At the DFT-r2SCAN level, Y7InO12 (space group Pm) shows a hole mass (harmonic mean over directions) of 1.275 m_e.